First-principles data

[Boltzmann equation in r2SCAN] Cu2BeSiS4 (space group Pmn21, No. 31), temperature: 300: Tr(κL)/3 (r2SCAN, T = 300 K) = 9.66 W/m-K, lattice thermal conductivity along the least conductive direction at 300 K (BTE, r2SCAN) = 8.37 W/m-K, lattice thermal conductivity anisotropy ratio κ_max/κ_min at 300 K (BTE, r2SCAN) = 1.26, mean fractional phonon linewidth ⟨Γ/ω⟩ at T = 300 K from r²SCAN = 1.9 %, proportion of κL due to wave-like phonon tunnelling at 300 K (Boltzmann equation, r2SCAN) = 1.81 %
[Boltzmann equation in r2SCAN] PtIr2OsP4Te4 (space group P1), temperature: 300: Tr(κL)/3 (r2SCAN, T = 300 K) = 23.3 W/m-K, lattice thermal conductivity along the least conductive direction at 300 K (BTE, r2SCAN) = 21.00 W/m-K, lattice thermal conductivity anisotropy ratio κ_max/κ_min at 300 K (BTE, r2SCAN) = 1.18, mean ratio of phonon line width to phonon frequency at 300 K (DFT-BTE, r2SCAN) = 0.22 %, proportion of κL due to wave-like phonon tunnelling at 300 K (Boltzmann equation, r2SCAN) = 0.16 %
[Boltzmann equation in r2SCAN] KSi2P3 (space group C2/c, No. 15), temperature: 300: Tr(κL)/3 (r2SCAN, T = 300 K) = 2.67 W/m-K, lattice thermal conductivity along the least conductive direction at 300 K (BTE, r2SCAN) = 0.85 W/m-K, lattice thermal conductivity anisotropy ratio κ_max/κ_min at 300 K (BTE, r2SCAN) = 4.28, mean ratio of phonon line width to phonon frequency at 300 K (DFT-BTE, r2SCAN) = 1.51 %, proportion of κL due to wave-like phonon tunnelling at 300 K (Boltzmann equation, r2SCAN) = 14.17 %
[Boltzmann equation in r2SCAN] PtPo7O16 (space group C2, No. 5), temperature: 300: Tr(κL)/3 (r2SCAN, T = 300 K) = 1.57 W/m-K, lattice thermal conductivity along the least conductive direction at 300 K (BTE, r2SCAN) = 1.47 W/m-K, lattice thermal conductivity anisotropy ratio κ_max/κ_min at 300 K (BTE, r2SCAN) = 1.20, mean fractional phonon linewidth ⟨Γ/ω⟩ at T = 300 K from r²SCAN = 3.3 %, proportion of κL due to wave-like phonon tunnelling at 300 K (Boltzmann equation, r2SCAN) = 38.78 %